Relaxed structures from a DFT study of S at the coincidence interface of Ir(111) with N-terminated WC-type TaN(0001)

They can include metastable forms and reference structures, such as a clean host or a free molecule. Learned potentials proposed many of the starting structures, and made any amorphous part.

A periodic cell (Ir92N52STa39), relaxed in r2SCAN with the first 42 atoms held:
184
Lattice="10.8748 0 0 -5.4374 9.4178 0 -0.4424 0.3898 22.8331" pbc="T T T"
Ta 2.518 2.429 19.241
Ta 5.437 3.144 19.211
Ta 8.373 3.817 19.227
Ta 0.431 4.548 19.25
Ta 3.359 5.335 19.235
Ta 6.307 6.026 19.199
Ta -1.634 6.714 19.235
Ta -3.7 8.926 19.242
Ta 7.546 0.942 19.285
Ta -0.363 1.655 19.287
Ta 1.271 7.481 19.29
Ta 4.24 8.224 19.278
Ta -0.823 9.672 19.267
N 5.052 4.891 20.339
N -2.933 5.482 20.339
N 4.171 2.059 20.404
N 7.041 2.669 20.366
N -0.926 3.288 20.415
N 2.119 4.188 20.413
N -0.013 6.172 20.416
N 3.01 7.044 20.401
N 6.004 7.678 20.366
N -2.02 8.349 20.378
N 9.274 0.473 20.512
N 1.413 1.151 20.454
N 0.789 9.212 20.477
Ir 5.238 0.463 22.201
Ir -0.283 5.341 22.249
Ir -0.427 0.524 22.306
Ir 2.227 0.54 22.324
Ir 7.886 0.484 22.339
Ir 3.841 2.701 22.312
Ir 6.597 2.845 22.31
Ir -1.568 2.986 22.341
Ir 2.414 5.045 22.276
Ir 5.122 5.132 22.324
Ir -3.023 5.276 22.327
Ir 3.671 7.456 22.255
Ir -4.503 7.576 22.338
Ir -1.763 7.695 22.265
Ir 1.035 7.58 22.386
Ir 1.052 2.857 22.463
Ir -1.243 8.75 1.641
Ir 2.863 1.65 1.709
Ir 0.12 1.691 1.716
Ir 5.606 1.655 1.657
Ir 8.316 1.708 1.678
Ir 1.49 4.046 1.701
Ir 4.228 3.99 1.665
Ir 6.941 4.036 1.653
Ir -1.225 4.087 1.683
Ir 2.841 6.346 1.664
Ir -2.61 6.41 1.663
Ir 0.109 6.411 1.677
Ir 5.542 6.358 1.662
Ir -3.997 8.733 1.687
Ir 1.505 8.746 1.677
Ir 4.204 8.726 1.681
Ir 1.491 0.896 3.915
Ir 4.227 0.879 3.869
Ir 6.935 0.885 3.879
Ir 9.64 0.895 3.901
Ir 2.858 3.226 3.877
Ir 5.57 3.228 3.893
Ir 8.284 3.249 3.894
Ir 0.126 3.264 3.897
Ir -1.237 5.617 3.895
Ir 1.498 5.589 3.903
Ir 4.203 5.58 3.883
Ir 6.918 5.602 3.89
Ir 2.858 7.947 3.874
Ir 5.553 7.944 3.894
Ir -2.58 7.961 3.879
Ir 0.148 7.961 3.905
Ir 0.14 0.11 6.099
Ir 2.865 0.109 6.098
Ir -1.245 2.475 6.11
Ir 1.485 2.464 6.12
Ir 4.221 2.456 6.115
Ir 6.93 2.452 6.124
Ir -2.6 4.823 6.107
Ir 0.128 4.819 6.124
Ir 2.845 4.805 6.122
Ir 5.572 4.795 6.107
Ir 4.215 7.148 6.096
Ir -3.939 7.163 6.089
Ir -1.219 7.176 6.103
Ir 1.497 7.162 6.114
Ir 0.153 9.513 6.12
Ir 2.858 9.503 6.116
Ir 8.268 1.647 8.336
Ir 0.118 1.67 8.29
Ir 2.86 1.685 8.304
Ir 1.453 4.03 8.348
Ir 4.197 3.983 8.347
Ir 6.911 4.016 8.337
Ir -1.285 4.079 8.335
Ir 2.85 6.323 8.347
Ir 5.596 6.327 8.315
Ir -2.532 6.441 8.329
Ir 0.162 6.389 8.32
Ir -3.925 8.745 8.28
Ir 4.256 8.684 8.294
Ir -1.187 8.782 8.327
Ir 5.6 1.66 8.353
Ir 1.513 8.657 8.373
Ir 5.652 7.89 10.43
Ir -2.497 8.117 10.431
Ir 9.604 0.763 10.46
Ir 4.237 1.058 10.498
Ir 7.985 3.094 10.545
Ir -0.167 3.312 10.502
Ir 2.683 3.308 10.506
Ir 4.398 5.395 10.506
Ir 7.143 5.641 10.518
Ir -0.991 5.899 10.512
Ir 3.002 7.768 10.474
Ir 6.879 0.634 10.56
S 1.047 1.373 10.779
N -0.012 6.277 12.235
N 4.221 1.93 12.284
N 7.126 2.688 12.292
N 2.149 4.043 12.307
N 5.015 4.821 12.301
N -2.954 5.552 12.344
N 2.904 7.085 12.315
N -2.17 8.44 12.346
N 0.887 9.212 12.279
N 9.302 0.551 12.429
N 1.226 1.209 12.447
N -0.733 3.287 12.409
N 5.858 7.812 12.402
Ta 4.613 0.231 13.443
Ta 0.45 4.609 13.434
Ta 3.348 5.333 13.44
Ta 1.228 7.493 13.437
Ta 7.541 0.981 13.481
Ta 2.569 2.418 13.517
Ta 5.456 3.139 13.467
Ta 8.395 3.853 13.479
Ta 6.257 6.035 13.469
Ta -1.661 6.739 13.458
Ta 4.178 8.219 13.52
Ta -0.407 1.696 13.644
Ta -3.745 8.931 13.567
N 5.035 4.837 14.946
N 0.017 6.266 14.941
N 9.201 0.472 15.021
N 1.29 1.207 15.023
N 4.209 1.926 14.959
N 7.128 2.646 14.96
N -0.825 3.383 15.005
N 2.116 4.117 14.95
N -2.905 5.534 14.957
N 2.934 7.005 14.964
N 5.865 7.718 14.992
N -2.065 8.435 14.971
N 0.84 9.17 14.953
Ta 5.455 3.133 16.347
Ta 7.541 0.953 16.386
Ta -0.395 1.683 16.426
Ta 2.534 2.416 16.378
Ta 8.384 3.853 16.364
Ta 0.437 4.585 16.36
Ta 3.36 5.315 16.35
Ta 6.292 6.03 16.351
Ta -1.648 6.751 16.354
Ta 1.27 7.481 16.362
Ta 4.194 8.202 16.391
Ta -3.736 8.928 16.39
Ta -0.814 9.652 16.363
N 5.027 4.831 17.732
N -2.901 5.54 17.738
N 9.227 0.467 17.819
N 1.292 1.201 17.788
N 4.203 1.93 17.763
N 7.125 2.629 17.759
N -0.817 3.367 17.778
N 2.1 4.111 17.758
N 0.026 6.268 17.771
N 2.932 7.003 17.776
N 5.883 7.722 17.763
N -2.049 8.448 17.762
N 0.854 9.168 17.802

A periodic cell (Ir92N52STa39), relaxed in r2SCAN with the first 42 atoms held:
184
Lattice="10.8748 0 0 -5.4374 9.4178 0 -0.4424 0.3898 22.8331" pbc="T T T"
Ta 2.518 2.429 19.241
Ta 5.437 3.144 19.211
Ta 8.373 3.817 19.227
Ta 0.431 4.548 19.25
Ta 3.359 5.335 19.235
Ta 6.307 6.026 19.199
Ta -1.634 6.714 19.235
Ta -3.7 8.926 19.242
Ta 7.546 0.942 19.285
Ta -0.363 1.655 19.287
Ta 1.271 7.481 19.29
Ta 4.24 8.224 19.278
Ta -0.823 9.672 19.267
N 5.052 4.891 20.339
N -2.933 5.482 20.339
N 4.171 2.059 20.404
N 7.041 2.669 20.366
N -0.926 3.288 20.415
N 2.119 4.188 20.413
N -0.013 6.172 20.416
N 3.01 7.044 20.401
N 6.004 7.678 20.366
N -2.02 8.349 20.378
N 9.274 0.473 20.512
N 1.413 1.151 20.454
N 0.789 9.212 20.477
Ir 5.238 0.463 22.201
Ir -0.283 5.341 22.249
Ir -0.427 0.524 22.306
Ir 2.227 0.54 22.324
Ir 7.886 0.484 22.339
Ir 3.841 2.701 22.312
Ir 6.597 2.845 22.31
Ir -1.568 2.986 22.341
Ir 2.414 5.045 22.276
Ir 5.122 5.132 22.324
Ir -3.023 5.276 22.327
Ir 3.671 7.456 22.255
Ir -4.503 7.576 22.338
Ir -1.763 7.695 22.265
Ir 1.035 7.58 22.386
Ir 1.052 2.857 22.463
Ir -1.247 8.742 1.645
Ir 2.86 1.641 1.709
Ir 5.604 1.645 1.655
Ir 0.118 1.682 1.722
Ir 8.315 1.695 1.676
Ir 1.483 4.04 1.703
Ir 4.218 3.983 1.665
Ir 6.936 4.031 1.652
Ir -1.228 4.077 1.682
Ir 2.837 6.34 1.667
Ir -2.609 6.404 1.664
Ir 0.105 6.402 1.68
Ir 5.534 6.354 1.666
Ir -4 8.722 1.695
Ir 1.502 8.736 1.683
Ir 4.198 8.718 1.687
Ir 1.491 0.881 3.916
Ir 4.221 0.869 3.875
Ir 6.929 0.874 3.881
Ir 9.634 0.884 3.914
Ir 0.121 3.246 3.898
Ir 2.855 3.214 3.881
Ir 5.57 3.22 3.881
Ir 8.276 3.237 3.881
Ir -1.243 5.597 3.908
Ir 1.49 5.575 3.911
Ir 4.198 5.563 3.887
Ir 6.914 5.581 3.879
Ir -2.584 7.943 3.887
Ir 0.138 7.945 3.909
Ir 2.843 7.928 3.892
Ir 5.553 7.92 3.909
Ir -1.24 2.433 6.112
Ir 1.477 2.445 6.125
Ir 4.208 2.442 6.121
Ir 6.922 2.441 6.119
Ir -2.595 4.791 6.12
Ir 0.11 4.796 6.131
Ir 2.825 4.789 6.137
Ir 5.558 4.778 6.114
Ir -3.946 7.139 6.106
Ir 1.471 7.131 6.146
Ir 4.2 7.13 6.103
Ir -1.234 7.151 6.115
Ir -5.303 9.493 6.094
Ir -2.584 9.511 6.097
Ir 0.144 9.496 6.12
Ir 2.846 9.483 6.118
Ir 0.083 1.632 8.309
Ir 8.234 1.631 8.336
Ir 2.845 1.673 8.332
Ir -1.286 4.01 8.346
Ir 4.181 3.972 8.346
Ir 6.902 4.008 8.343
Ir 5.58 6.317 8.332
Ir -2.574 6.371 8.32
Ir -3.913 8.722 8.303
Ir -1.196 8.746 8.284
Ir 4.228 8.669 8.297
Ir 5.579 1.647 8.351
Ir 1.409 4.007 8.375
Ir 0.122 6.34 8.432
Ir 2.836 6.303 8.365
Ir 1.517 8.66 8.366
Ir 5.662 7.898 10.448
Ir 9.584 0.772 10.462
Ir 1.458 0.887 10.456
Ir 4.219 1.102 10.509
Ir 8.009 3.11 10.523
Ir -0.112 3.159 10.474
Ir 2.65 3.312 10.532
Ir 4.383 5.393 10.507
Ir 7.088 5.625 10.521
Ir 2.994 7.77 10.477
Ir -2.417 8.023 10.45
Ir 6.871 0.651 10.555
S -0.314 6.941 10.604
N -0.044 6.333 12.225
N 4.246 1.944 12.3
N 7.145 2.703 12.283
N -0.729 3.39 12.33
N 2.137 4.101 12.287
N 5.022 4.829 12.295
N -2.919 5.596 12.316
N 2.901 7.102 12.33
N 0.892 9.241 12.306
N 9.295 0.537 12.414
N 1.301 1.168 12.413
N 5.838 7.791 12.42
N -2.138 8.406 12.395
Ta 0.469 4.63 13.44
Ta 3.357 5.355 13.445
Ta 4.626 0.25 13.46
Ta 7.555 1.003 13.485
Ta -0.368 1.738 13.529
Ta 2.56 2.441 13.475
Ta 5.471 3.161 13.468
Ta 8.406 3.88 13.451
Ta 6.281 6.037 13.466
Ta -1.658 6.75 13.524
Ta 1.254 7.531 13.485
Ta 4.178 8.235 13.53
Ta -3.731 8.934 13.544
N 2.124 4.13 14.947
N 5.042 4.845 14.947
N 0.03 6.285 14.944
N 9.222 0.5 15.005
N 1.288 1.227 15.001
N 4.209 1.943 14.954
N 7.139 2.663 14.955
N -0.803 3.389 14.968
N -2.906 5.542 14.956
N 2.945 7.025 14.974
N 5.872 7.734 14.997
N -2.066 8.461 14.991
N 0.851 9.193 14.97
Ta 5.459 3.144 16.345
Ta 7.552 0.969 16.385
Ta -0.39 1.697 16.395
Ta 2.536 2.428 16.367
Ta 8.392 3.86 16.354
Ta 0.445 4.594 16.353
Ta 3.365 5.324 16.351
Ta 6.295 6.039 16.351
Ta -1.643 6.762 16.363
Ta 1.276 7.493 16.374
Ta 4.203 8.217 16.391
Ta -3.735 8.942 16.386
Ta -0.811 9.667 16.37
N 5.031 4.837 17.733
N -2.899 5.543 17.737
N 9.235 0.478 17.813
N 1.291 1.211 17.78
N 4.203 1.938 17.763
N 7.13 2.638 17.756
N -0.813 3.37 17.768
N 2.102 4.117 17.755
N 0.03 6.273 17.775
N 2.937 7.01 17.779
N 5.886 7.729 17.763
N -2.048 8.456 17.765
N 0.86 9.176 17.806

A periodic cell (Ir92N52STa39), relaxed in r2SCAN with the first 42 atoms held:
184
Lattice="10.8748 0 0 -5.4374 9.4178 0 -0.4424 0.3898 22.8331" pbc="T T T"
Ta 2.518 2.429 19.241
Ta 5.437 3.144 19.211
Ta 8.373 3.817 19.227
Ta 0.431 4.548 19.25
Ta 3.359 5.335 19.235
Ta 6.307 6.026 19.199
Ta -1.634 6.714 19.235
Ta -3.7 8.926 19.242
Ta 7.546 0.942 19.285
Ta -0.363 1.655 19.287
Ta 1.271 7.481 19.29
Ta 4.24 8.224 19.278
Ta -0.823 9.672 19.267
N 5.052 4.891 20.339
N -2.933 5.482 20.339
N 4.171 2.059 20.404
N 7.041 2.669 20.366
N -0.926 3.288 20.415
N 2.119 4.188 20.413
N -0.013 6.172 20.416
N 3.01 7.044 20.401
N 6.004 7.678 20.366
N -2.02 8.349 20.378
N 9.274 0.473 20.512
N 1.413 1.151 20.454
N 0.789 9.212 20.477
Ir 5.238 0.463 22.201
Ir -0.283 5.341 22.249
Ir -0.427 0.524 22.306
Ir 2.227 0.54 22.324
Ir 7.886 0.484 22.339
Ir 3.841 2.701 22.312
Ir 6.597 2.845 22.31
Ir -1.568 2.986 22.341
Ir 2.414 5.045 22.276
Ir 5.122 5.132 22.324
Ir -3.023 5.276 22.327
Ir 3.671 7.456 22.255
Ir -4.503 7.576 22.338
Ir -1.763 7.695 22.265
Ir 1.035 7.58 22.386
Ir 1.052 2.857 22.463
Ir -1.252 8.747 1.641
Ir 2.857 1.646 1.708
Ir 0.113 1.687 1.715
Ir 5.599 1.65 1.654
Ir 8.311 1.699 1.673
Ir 1.481 4.043 1.7
Ir 4.217 3.986 1.663
Ir 6.934 4.035 1.651
Ir -1.231 4.082 1.679
Ir 2.835 6.343 1.662
Ir -2.613 6.408 1.663
Ir 0.102 6.408 1.676
Ir 5.532 6.359 1.662
Ir -4.003 8.728 1.687
Ir 1.496 8.741 1.679
Ir 4.198 8.72 1.681
Ir 1.484 0.888 3.912
Ir 4.214 0.878 3.873
Ir 6.923 0.882 3.877
Ir 9.627 0.893 3.905
Ir 2.849 3.221 3.879
Ir 5.564 3.228 3.881
Ir 8.268 3.245 3.88
Ir 0.116 3.253 3.892
Ir -1.253 5.604 3.898
Ir 1.488 5.582 3.901
Ir 4.194 5.571 3.883
Ir 6.906 5.588 3.877
Ir 2.847 7.941 3.867
Ir 5.543 7.932 3.894
Ir -2.593 7.952 3.885
Ir 0.132 7.955 3.904
Ir -1.25 2.441 6.096
Ir 6.91 2.449 6.117
Ir 1.469 2.453 6.118
Ir 4.199 2.451 6.118
Ir -2.612 4.809 6.122
Ir 0.112 4.808 6.104
Ir 2.821 4.798 6.129
Ir 5.551 4.789 6.115
Ir 4.199 7.139 6.098
Ir -3.957 7.158 6.095
Ir -1.243 7.17 6.094
Ir 1.488 7.154 6.102
Ir -5.318 9.503 6.086
Ir -2.595 9.519 6.101
Ir 0.133 9.509 6.116
Ir 2.839 9.491 6.107
Ir 8.223 1.632 8.327
Ir 0.068 1.65 8.305
Ir 2.828 1.69 8.33
Ir -1.287 3.977 8.292
Ir 4.168 3.982 8.344
Ir 5.585 6.324 8.332
Ir 0.145 6.399 8.288
Ir -3.946 8.747 8.293
Ir 4.205 8.674 8.299
Ir -1.207 8.784 8.297
Ir 5.569 1.657 8.351
Ir 1.401 4.026 8.37
Ir 6.884 4 8.351
Ir 2.822 6.312 8.354
Ir -2.569 6.37 8.352
Ir 1.498 8.659 8.363
S -1.042 6.271 10.182
Ir -2.511 8.092 10.444
Ir 9.56 0.787 10.469
Ir 1.421 0.924 10.457
Ir 4.196 1.093 10.507
Ir 7.975 3.077 10.527
Ir -0.145 3.192 10.468
Ir 2.638 3.326 10.533
Ir 4.377 5.399 10.509
Ir 7.023 5.601 10.547
Ir 2.97 7.768 10.48
Ir 5.627 7.918 10.451
Ir 6.849 0.617 10.551
N 4.255 1.934 12.301
N 7.149 2.698 12.295
N 2.148 4.083 12.306
N 5.018 4.817 12.301
N -2.942 5.577 12.345
N 2.934 7.107 12.339
N 0.901 9.226 12.302
N 9.286 0.53 12.418
N 1.304 1.18 12.419
N -0.703 3.374 12.354
N 0.021 6.307 12.403
N 5.849 7.774 12.419
N -2.114 8.38 12.377
Ta 4.631 0.236 13.457
Ta 7.554 1.004 13.486
Ta -0.375 1.716 13.539
Ta 2.579 2.425 13.479
Ta 5.475 3.149 13.475
Ta 8.416 3.873 13.465
Ta 0.471 4.641 13.461
Ta 3.367 5.346 13.454
Ta 6.28 6.022 13.473
Ta -1.62 6.728 13.511
Ta 1.254 7.502 13.461
Ta 4.204 8.227 13.536
Ta -3.72 8.937 13.53
N 9.225 0.493 15.006
N 1.294 1.216 15.001
N 4.214 1.934 14.958
N 7.142 2.654 14.961
N -0.804 3.379 14.983
N 2.133 4.122 14.956
N 5.046 4.838 14.952
N -2.895 5.533 14.967
N 0.037 6.278 15.014
N 2.954 7.013 14.979
N 5.882 7.728 14.994
N -2.057 8.455 14.984
N 0.853 9.184 14.967
Ta 5.463 3.138 16.349
Ta 7.555 0.963 16.385
Ta -0.386 1.69 16.4
Ta 2.54 2.42 16.369
Ta 8.395 3.853 16.36
Ta 0.449 4.586 16.37
Ta 3.371 5.318 16.356
Ta 6.302 6.034 16.354
Ta -1.639 6.757 16.372
Ta 1.283 7.488 16.382
Ta 4.209 8.212 16.393
Ta -3.729 8.937 16.383
Ta -0.807 9.662 16.369
N 5.035 4.833 17.735
N -2.897 5.54 17.741
N 9.236 0.474 17.814
N 1.294 1.206 17.78
N 4.206 1.934 17.764
N 7.132 2.633 17.759
N -0.811 3.363 17.773
N 2.108 4.112 17.76
N 0.033 6.271 17.783
N 2.942 7.008 17.782
N 5.89 7.727 17.763
N -2.046 8.454 17.766
N 0.862 9.174 17.807

A slab (Ir93N52STa39), relaxed in r2SCAN with the first 42 atoms held:
185
Lattice="10.8748 0 0 -5.4374 9.4178 0 0 0 33.91" pbc="T T F"
Ta 2.518 2.429 13.333
Ta 5.437 3.144 13.303
Ta 8.373 3.817 13.319
Ta 0.431 4.548 13.342
Ta 3.359 5.335 13.327
Ta 6.307 6.026 13.291
Ta -1.634 6.714 13.327
Ta -3.7 8.926 13.334
Ta 4.614 0.254 13.359
Ta 7.546 0.942 13.377
Ta -0.363 1.655 13.379
Ta 1.271 7.481 13.382
Ta 4.24 8.224 13.37
N 5.052 4.891 14.431
N -2.933 5.482 14.431
N 1.413 1.151 14.546
N 4.171 2.059 14.496
N 7.041 2.669 14.458
N -0.926 3.288 14.507
N 2.119 4.188 14.505
N -0.013 6.172 14.508
N 3.01 7.044 14.493
N 6.004 7.678 14.458
N -2.02 8.349 14.47
N 9.274 0.473 14.604
N 0.789 9.212 14.569
Ir 5.238 0.463 16.293
Ir -0.283 5.341 16.341
Ir 3.671 7.456 16.347
Ir 2.227 0.54 16.417
Ir 7.886 0.484 16.431
Ir 10.448 0.524 16.398
Ir 3.841 2.701 16.404
Ir 6.597 2.845 16.402
Ir -1.568 2.986 16.433
Ir 2.414 5.045 16.368
Ir 5.122 5.132 16.416
Ir -3.023 5.276 16.419
Ir 6.372 7.576 16.43
Ir -1.763 7.695 16.357
Ir 1.035 7.58 16.478
Ir 1.052 2.857 16.555
N 9.226 0.483 6.527
N 1.279 1.205 6.517
N 4.205 1.928 6.51
N 7.135 2.653 6.512
N -0.811 3.379 6.517
N 2.118 4.103 6.511
N 5.044 4.825 6.499
N -2.903 5.55 6.502
N 0.026 6.276 6.519
N 2.954 7.001 6.521
N 5.879 7.723 6.511
N -2.07 8.447 6.513
N 0.858 9.174 6.527
Ta 4.619 0.231 7.511
Ta 7.551 0.958 7.52
Ta -0.394 1.684 7.52
Ta 2.531 2.405 7.506
Ta 5.458 3.126 7.494
Ta 8.393 3.853 7.498
Ta 0.45 4.579 7.508
Ta 3.373 5.303 7.5
Ta 6.297 6.027 7.487
Ta -1.646 6.752 7.499
Ta 1.284 7.479 7.519
Ta 4.206 8.209 7.516
Ta -3.747 8.929 7.505
N 9.227 0.471 9.109
N 1.277 1.196 9.099
N 4.204 1.915 9.089
N 7.136 2.632 9.09
N -0.809 3.36 9.096
N 2.112 4.094 9.09
N 5.038 4.82 9.076
N -2.897 5.538 9.078
N 0.032 6.268 9.096
N 2.949 7.003 9.1
N 5.878 7.726 9.088
N -2.06 8.442 9.091
N 0.866 9.162 9.107
Ta 5.459 3.126 10.446
Ta 6.299 6.028 10.439
Ta 4.627 0.231 10.468
Ta 7.555 0.95 10.481
Ta -0.391 1.675 10.481
Ta 2.531 2.406 10.463
Ta 8.392 3.844 10.452
Ta 0.442 4.574 10.465
Ta 3.365 5.307 10.454
Ta -1.644 6.749 10.454
Ta 1.28 7.477 10.481
Ta 4.209 8.203 10.474
Ta -3.735 8.926 10.46
N 5.034 4.828 11.832
N -2.899 5.535 11.834
N 9.237 0.465 11.908
N 1.288 1.196 11.873
N 4.203 1.928 11.863
N 7.131 2.625 11.857
N -0.815 3.352 11.87
N 2.103 4.104 11.861
N 0.028 6.265 11.88
N 2.942 7.003 11.88
N 5.889 7.721 11.854
N -2.052 8.447 11.861
N 0.861 9.168 11.909
Ir 2.423 2.051 18.638
Ir 5.157 2.052 18.585
Ir 7.869 2.091 18.606
Ir 1.048 4.442 18.624
Ir 3.786 4.39 18.594
Ir 6.496 4.428 18.582
Ir -1.668 4.474 18.61
Ir 2.402 6.744 18.59
Ir -3.051 6.804 18.592
Ir -0.337 6.806 18.604
Ir 5.101 6.752 18.593
Ir -4.437 9.128 18.623
Ir -1.694 9.149 18.571
Ir 1.054 9.142 18.602
Ir 3.758 9.119 18.612
Ir -0.322 2.085 18.654
Ir 1.047 1.291 20.849
Ir 3.77 1.274 20.81
Ir 6.481 1.277 20.814
Ir 9.196 1.285 20.832
Ir 2.409 3.632 20.812
Ir 5.131 3.631 20.817
Ir 7.845 3.641 20.812
Ir -0.311 3.657 20.836
Ir -1.677 6.006 20.828
Ir 1.047 5.994 20.829
Ir 3.759 5.987 20.812
Ir 6.479 5.994 20.812
Ir 2.396 8.345 20.81
Ir 5.106 8.348 20.824
Ir -3.031 8.35 20.826
Ir -0.314 8.352 20.833
Ir 5.131 0.494 23.045
Ir 7.844 0.491 23.047
Ir 3.772 2.856 23.037
Ir 6.48 2.857 23.035
Ir 2.398 5.216 23.04
Ir 5.123 5.202 23.047
Ir 7.837 5.217 23.035
Ir 3.763 7.554 23.029
Ir 6.485 7.556 23.044
Ir 2.414 0.509 23.059
Ir 10.561 0.487 23.07
Ir 1.059 2.862 23.066
Ir 9.193 2.856 23.056
Ir -0.314 5.205 23.063
Ir -1.682 7.575 23.063
Ir 1.043 7.562 23.067
Ir -0.301 2.072 25.222
Ir 7.833 2.057 25.247
Ir -1.652 4.42 25.236
Ir -3.013 6.788 25.24
Ir 5.107 6.771 25.225
Ir 3.764 9.138 25.234
Ir -4.385 9.161 25.247
Ir 2.415 2.084 25.26
Ir 5.128 2.069 25.268
Ir 3.766 4.416 25.258
Ir 6.458 4.398 25.262
Ir 1.037 4.461 25.304
Ir -0.312 6.779 25.289
Ir 2.354 6.774 25.281
Ir -1.637 9.112 25.29
Ir 1.017 9.089 25.292
Ir 3.825 1.287 27.377
Ir 6.435 1.272 27.383
Ir 7.8 3.624 27.373
Ir -0.35 3.67 27.436
Ir 2.493 3.684 27.375
Ir -1.805 5.92 27.378
Ir 3.731 5.949 27.37
Ir 6.464 6.02 27.378
Ir -3.076 8.317 27.391
Ir 5.126 8.295 27.407
Ir 2.509 8.392 27.384
Ir 1.137 1.268 27.506
Ir 9.162 1.272 27.51
S -0.267 2.107 29.107

A slab (Ir93N52STa39), relaxed in r2SCAN with the first 42 atoms held:
185
Lattice="10.8748 0 0 -5.4374 9.4178 0 0 0 33.91" pbc="T T F"
Ta 2.518 2.429 13.333
Ta 5.437 3.144 13.303
Ta 8.373 3.817 13.319
Ta 0.431 4.548 13.342
Ta 3.359 5.335 13.327
Ta 6.307 6.026 13.291
Ta -1.634 6.714 13.327
Ta -3.7 8.926 13.334
Ta 4.614 0.254 13.359
Ta 7.546 0.942 13.377
Ta -0.363 1.655 13.379
Ta 1.271 7.481 13.382
Ta 4.24 8.224 13.37
N 5.052 4.891 14.431
N -2.933 5.482 14.431
N 1.413 1.151 14.546
N 4.171 2.059 14.496
N 7.041 2.669 14.458
N -0.926 3.288 14.507
N 2.119 4.188 14.505
N -0.013 6.172 14.508
N 3.01 7.044 14.493
N 6.004 7.678 14.458
N -2.02 8.349 14.47
N 9.274 0.473 14.604
N 0.789 9.212 14.569
Ir 5.238 0.463 16.293
Ir -0.283 5.341 16.341
Ir 3.671 7.456 16.347
Ir 2.227 0.54 16.417
Ir 7.886 0.484 16.431
Ir 10.448 0.524 16.398
Ir 3.841 2.701 16.404
Ir 6.597 2.845 16.402
Ir -1.568 2.986 16.433
Ir 2.414 5.045 16.368
Ir 5.122 5.132 16.416
Ir -3.023 5.276 16.419
Ir 6.372 7.576 16.43
Ir -1.763 7.695 16.357
Ir 1.035 7.58 16.478
Ir 1.052 2.857 16.555
N 9.226 0.483 6.527
N 1.279 1.205 6.517
N 4.205 1.928 6.51
N 7.135 2.653 6.512
N -0.811 3.379 6.517
N 2.118 4.103 6.511
N 5.044 4.825 6.499
N -2.903 5.55 6.502
N 0.025 6.277 6.518
N 2.954 7.001 6.521
N 5.879 7.723 6.51
N -2.07 8.447 6.513
N 0.858 9.174 6.527
Ta 4.619 0.231 7.511
Ta 7.551 0.958 7.52
Ta -0.394 1.684 7.52
Ta 2.531 2.405 7.506
Ta 5.458 3.126 7.494
Ta 8.393 3.853 7.498
Ta 0.45 4.579 7.508
Ta 3.373 5.303 7.5
Ta 6.297 6.027 7.487
Ta -1.647 6.752 7.499
Ta 1.284 7.479 7.519
Ta 4.206 8.209 7.516
Ta -3.747 8.929 7.505
N 9.227 0.471 9.108
N 1.276 1.196 9.098
N 4.204 1.915 9.089
N 7.136 2.632 9.09
N -0.809 3.36 9.096
N 2.111 4.095 9.09
N 5.038 4.82 9.076
N -2.897 5.538 9.078
N 0.032 6.268 9.096
N 2.949 7.003 9.1
N 5.878 7.726 9.088
N -2.06 8.442 9.091
N 0.866 9.162 9.107
Ta 5.459 3.126 10.446
Ta 6.299 6.028 10.439
Ta 4.627 0.231 10.468
Ta 7.555 0.95 10.48
Ta -0.391 1.675 10.481
Ta 2.531 2.406 10.462
Ta 8.392 3.844 10.452
Ta 0.442 4.574 10.465
Ta 3.365 5.307 10.454
Ta -1.644 6.749 10.454
Ta 1.28 7.477 10.481
Ta 4.209 8.203 10.474
Ta -3.735 8.926 10.46
N 5.034 4.828 11.832
N -2.899 5.535 11.835
N 9.237 0.465 11.908
N 1.288 1.197 11.873
N 4.203 1.928 11.864
N 7.131 2.625 11.857
N -0.815 3.352 11.87
N 2.103 4.104 11.861
N 0.028 6.265 11.88
N 2.942 7.003 11.88
N 5.889 7.721 11.853
N -2.052 8.447 11.861
N 0.861 9.167 11.909
Ir 2.42 2.053 18.637
Ir 5.157 2.056 18.588
Ir 7.869 2.093 18.606
Ir 1.048 4.443 18.622
Ir 3.788 4.391 18.595
Ir 6.492 4.427 18.583
Ir -1.671 4.474 18.609
Ir 2.401 6.745 18.59
Ir -3.053 6.804 18.59
Ir -0.338 6.806 18.604
Ir 5.099 6.757 18.592
Ir -4.439 9.128 18.624
Ir 1.054 9.145 18.602
Ir 3.757 9.119 18.612
Ir -1.694 9.15 18.57
Ir -0.322 2.086 18.655
Ir 1.046 1.29 20.849
Ir 3.765 1.273 20.808
Ir 6.484 1.276 20.813
Ir 9.196 1.285 20.834
Ir 2.406 3.634 20.809
Ir 5.128 3.635 20.82
Ir 7.846 3.643 20.812
Ir -0.313 3.659 20.835
Ir -1.68 6.008 20.828
Ir 1.047 5.996 20.827
Ir 3.757 5.993 20.811
Ir 6.479 6 20.811
Ir -3.034 8.35 20.827
Ir 2.397 8.348 20.81
Ir 5.105 8.348 20.831
Ir -0.315 8.354 20.83
Ir 5.129 0.498 23.04
Ir 3.775 2.864 23.025
Ir 6.474 2.863 23.026
Ir 2.394 5.215 23.04
Ir 5.121 5.195 23.023
Ir 7.839 5.215 23.047
Ir 3.761 7.557 23.041
Ir 2.413 0.513 23.064
Ir 7.84 0.495 23.05
Ir 10.558 0.496 23.077
Ir 1.053 2.858 23.07
Ir 9.194 2.855 23.06
Ir -0.315 5.207 23.058
Ir -1.682 7.578 23.061
Ir 1.039 7.567 23.064
Ir 6.482 7.559 23.057
Ir 7.821 2.061 25.238
Ir -1.66 4.426 25.23
Ir -3.024 6.797 25.236
Ir 5.104 6.766 25.235
Ir 3.768 9.133 25.237
Ir -0.303 2.064 25.252
Ir 2.419 2.08 25.253
Ir 5.122 2.08 25.268
Ir 3.77 4.423 25.266
Ir 6.448 4.406 25.272
Ir 1.042 4.469 25.281
Ir -0.312 6.785 25.284
Ir 2.355 6.777 25.277
Ir -4.392 9.15 25.252
Ir -1.637 9.118 25.285
Ir 1.016 9.097 25.286
Ir 3.805 1.276 27.371
Ir 6.44 1.267 27.374
Ir 7.862 3.618 27.377
Ir -0.332 3.68 27.39
Ir 2.413 3.685 27.368
Ir -1.794 5.928 27.373
Ir 3.724 5.964 27.372
Ir 6.47 6.026 27.377
Ir -3.013 8.315 27.392
Ir 2.46 8.381 27.375
Ir 1.114 1.325 27.507
Ir 9.159 1.32 27.497
Ir 5.128 8.298 27.494
S 10.576 0.511 29.123
